DFT results

W(110) (clean surface), surface W atom (bonded to 10 W, and to Hf of the adsorbate; level with the adsorbate-free surface's top heavy atom) beside the adsorbed product of the step Hf(NMe2)4 → Hf(NMe2)3* + NMe2*, coverage 0.88 per nm²
functional: r²SCAN on r²SCAN+rVV10 geometries
remark: the product may have lower forms
initial-state Bader charge of W (no core hole): -0.28 e
Bader charge on core-ionised W, counting the hole's positive charge: -0.90 e

TaSi2 (P6222), Ti migration by the vacancy mechanism, on Ta's site, paired with a vacancy of Ta
functional: r2SCAN
remark: not checked against measurements
solute–vacancy binding energy (positive = attractive): 0.01 eV

MgIn3 (Pm-3m)
functional: r2SCAN
remark: not checked against measurements
Mg s-state weight in the summed PDOS at EF: 9 %
Mg-p fraction of the projected DOS at the Fermi energy: 3 %
Mg d contribution to the projected density of states at the Fermi level: 1 %
In s-state weight in the summed PDOS at EF: 25 %
In-p fraction of the projected DOS at the Fermi energy: 61 %
In d contribution to the projected density of states at the Fermi level: 2 %

Al (Fm-3m), F_Al–N_i pair (with F off-center), 108-site supercell
functional: PBEsol on rescaled r²SCAN geometries
remark: not checked against measurements; takes r2SCAN's k-mesh correction, which is too large for this functional; may include binding to the vacancy beside F; the interaction reaches far, so further shells and periodic images may matter; only an order of magnitude, with no vibrational entropy
base-10 logarithm of the mass-action constant for pair formation at 100 °C (dilute solution, concentrations per host atom): 5.0
base-10 logarithm of the mass-action constant for pair formation at 400 °C (dilute solution, concentrations per host atom): 3.1

amorphous SiO2 surface bearing 4.1 OH groups per nm², reaction [C2H3O2]* + Ru(dmbd)(CO)3 → [C2H3O2]Ru(dmbd)(CO)2* + CO (Ru(dmbd)(CO)3 = tricarbonyl(2,3-dimethylbutadiene)ruthenium) at a full inhibitor layer of acetic acid (bound by AcOH + OH* → C2H3O2* + H2O; 3.4 per nm²), less one molecule per cell,, 1.45 nm² cell, gas at 10 Pa
functional: transition-state theory on HSE06-D3(BJ)//r²SCAN+rVV10
remark: not checked against measurements; one patch of a glass that a learned potential made; the slab has a lower form; with estimated vibrations
Arrhenius desorption energy E_des of the gaseous product, T = 250 °C: 0.18 eV
common logarithm of k_des in s⁻¹ for the volatile product at 250 °C: 11.1

Si dangling bond (backed by three Si) near the interface of HfO2/nitrided SiO2 on Si(001), 0.5 Å into the Si from interface 4, the lower (001) face of Si against SiO2
functional: HSE06
remark: one site in one model
net spin magnetic moment in charge state -1: 0.00 Bohr magnetons
closest-neighbor bond length of the Si atom, to another Si, charge state -1: 2.378 Å
IAO partial charge on Si (charge state -1): -0.31 e

[Ni(C2H3N3)(H2O)5]²⁺ in aqueous solution, octahedral, triplet, ligand bound by 1 ring N, protonated at ring N; ligand, in any protonation state: 1,2,4-triazole
functional: ωB97M-V/SMD//B3LYP-D4 with 12 explicit outer waters
total charge on the outer waters from IAO population analysis: 0.44 e

Si–N scission of a water-solvated silicon nitride cluster (SiF3-NHSiH3) by HF in combination with the H3O⁺ cation, 3 further explicit waters, etchant at 1 mol/L, its parts already together, associative path
functional: ωB97M-V/SMD//B3LYP-D4
remark: this method missed its lab check; rough, as its top isn't a saddle; ωB97M-V's Si-N barriers are far below those from measured etch rates
electronic part (gas phase) of the Gibbs activation barrier at 25 °C: -4.3 kJ/mol
solvation part of ΔG_act (continuum model, T = 25 °C): 85.9 kJ/mol
zero-point component ΔE_ZPE of the Gibbs activation energy at 25 °C: -16.1 kJ/mol
ΔH_therm contribution to ΔG‡(25 °C): 9.1 kJ/mol
ΔG‡ − ΔH‡ at 25 °C (entropic term, −TΔS‡): -19.8 kJ/mol

CH3Cl(a) → CH3(a) + Cl(a) on the Si-terminated (111) face of NiSi2
functional: harmonic transition-state theory on RPBE//rev-vdW-DF2
log10 of the reverse rate coefficient in s⁻¹ per surface site at 300 °C, for unit coverages of the reacting species: -13.4
log10 of the reactive uptake coefficient per gas-surface collision at T = 300 °C: -12.8

OH/H-terminated Si(100)-(2×1) (one of each per dimer, all OH on the same side of the dimer row), band of the antisymmetric deformation of CH3 bonded to C (mixed with the scissor of CH2 bonded to C and N; antisymmetric deformation of CH3 bonded to N; 7 modes per cell) at the reacting site after the step O-H* + Hf(NEtMe)4 → O-Hf(NEtMe)3* + HNEtMe, 1.2 nm² cell
functional: r²SCAN+rVV10
remark: the product may have lower forms
proportion of the band due to the named motion: 61 %

amorphous gallium-zinc oxide (1:1 Ga:Zn), O atom (bonded to 1 Ga and 2 Zn; 2.76 Å from the defect) at an O vacancy holding one H (charge -1; as H on metal; the missing O was bonded to 2 Ga and 2 Zn; nearest metals Ga at 1.5 Å, Ga at 1.6 Å, Zn at 1.9 Å, Zn at 2.4 Å and Zn at 2.9 Å)
functional: HSE06 on r²SCAN geometries
remark: such values missed their lab check; a learned potential made the glass; metals trap two of the electrons, and in HSE06 such forms are almost never as stable as charge +1
¹⁷O QCC (C_Q): 5.60 MHz

dissociative electron attachment to gas-phase SnH2Cl yielding Cl⁻ and SnH2
functional: CCSD(T)//ωB97X-D3(BJ)
remark: not checked against measurements
thermochemical threshold Eth(0 K): -0.75 eV

clean CoSi2(111) surface with Si–Co–Si trilayer termination, Co atom (in C4CoO4; bonded to 4 C, and to Si of the surface; Co-C 1.75 to 2.02 Å, Co-surface Si 2.28 Å) of reacted Co2(CO)8 (split into 2 × C4CoO4 (on Co and Si)), coverage 0.91 per nm²
functional: PBEsol ΔSCF on r²SCAN+rVV10 geometries
remark: its lab check passed, but had no case like this; other products may be lower; less sure for a transition metal in a compound
Co 2p3/2 core-level shift with respect to the substrate line: 1.11 eV

amorphous InGaZnO4 (cooled at 270 K/ps), O atom (bonded to 2 In, 1 Ga and 1 Zn at 1.92 to 2.37 Å), defect-free, quenched sample 8
functional: HSE06 on r²SCAN geometries
remark: such values missed their lab check; a learned potential made the glass; the sign means little, as η is near 1
¹⁷O QCC (C_Q): -2.55 MHz

gas-phase dissociative ionization e⁻ + IrMeCl3 → IrCl3⁺ + CH3 + 2 e⁻
functional: B2GP-PLYP-D3(BJ)//ωB97X-D3(BJ)
remark: not checked against measurements; a ground state's spin is unsure
thermochemical threshold Eth(0 K): 11.60 eV

rutile TiO2 (P4_2/mnm), H interstitial paired with a H interstitial, charge +1, spin 1/2, about C1 symmetry, nucleus: H with 1 O at 0.98 Å, part of the defect, 6.18 Å from the atom with the most spin
functional: DD-PBE0 on HSE06 geometries
remark: this charge is never the stable one
¹H Fermi contact coupling: 0.00 MHz
T(¹H) (A∥ = A_iso + 2T): 0.27 MHz
spin-up minus spin-down electron count in the atom's Voronoi cell: 0.000 electrons